DFT results

An In atom (neighbours O at 2.16, 2.17, 2.18, 2.19, 2.21 and 2.21 Å; nearest metal Ga at 2.96 Å; 3.85 Å from the defect) at interstitial H (charge 0; as H on metal; nearest metals Zn at 1.8 Å, Zn at 2.3 Å, In at 3.2 Å, Ga at 3.2 Å and In at 3.3 Å) in non-crystalline InGaZnO4 was studied in LAK on r2SCAN geometries (remark: a learned potential made the glass; the structure isn't a minimum in HSE06; the isotropic part lacks core polarization; this form is never the stable one in HSE06), where its ¹¹⁵In hyperfine tensor average (Axx + Ayy + Azz)/3 equals -19.3 MHz, its A_min(¹¹⁵In) (hyperfine principal value of smallest magnitude) equals -18.7 MHz, its principal ¹¹⁵In hyperfine coupling constant of intermediate magnitude equals -19.3 MHz and its principal value of A(¹¹⁵In) with the largest magnitude equals -19.8 MHz.